We ran r2SCAN+rVV10 on witherite (BaCO3) (space group Pnma) and found that its E$_{f}$ is -2.5 eV per atom. As measured, BaCO3 (Pnma) has a formation enthalpy of -1210.9 kJ/mol (witherite, 298 K).
When Cu$_{9}$Tl$_{2}$Se$_{6}$ (space group P4/mmm) is calculated with r2SCAN+rVV10, the E$_{f}$ is -0.2 eV per atom.
We ran PBEsol on Si: the Si(001) surface with 1 Hf, 1 N and 1 H added, and 1 Si removed, structure 6c4608 and found that its E − E$_{start}$ is 0.31 eV.
When Po$_{2}$O$_{7}$S (space group Pmn2$_{1}$) is calculated with HSE06, the theoretical direct band gap is 4.65 eV.
We ran r2SCAN on a 4H-SiC crystal grown at 2000 °C (anion share 1) with Al incorporated at 10^19.85 cm⁻³ and found that its log10 of the free hole concentration p in cm⁻³ is 19.18, its acceptor ionisation energy is 0.160 eV, its decimal logarithm of the solubility in atoms per cubic centimetre is 20.47 and its chemical potential excess over saturation is -0.609 eV.
We ran r2SCAN on Sn$_{3}$NiNb$_{5}$ (space group P6$_{3}$/mcm) (remark: the magnetic order is undecided) and found that its highest magnetic moment on any atom is 0.51 Bohr magnetons, its μ_0M_s is 0.05 T, its absolute spin polarisation at the Fermi level is 5 % and its lowest energy among non-FM spin configurations, referenced to FM is 4 meV per magnetic atom.
We ran HSE06 on CuBa$_{2}$O$_{2}$I (space group C2/m) and found that its theoretical VBM–CBM gap is 3.6 eV.
When SrCsGe$_{2}$ (001) (space group Pmmn) is calculated with PBE, the surface energy is 0.0 J m⁻².